Computed values

Q: What does optB88-vdW give for the ordered Mg₀.₅Zn₀.₅Se(110) surface (Pna2₁) (10.7 Å thick film)?
A: The E_vac − E_VBM is 5.83 eV.